Calculated properties

titanium trisulfide (TiS3) [P2_1/m] by rev-vdW-DF2 → formation energy -1.18 eV per atom
Sr2NbSbO7 [Cm] by SOGGA11 (remark: doubtful: it includes the strain energy of another functional's geometry) → formation energy -2.13 eV per atom
SiGe2 [C222_1] by GAM → formation energy 0.28 eV per atom
HfTiS4 [Imma] by DFT (r2SCAN) → formation energy -1.65 eV per atom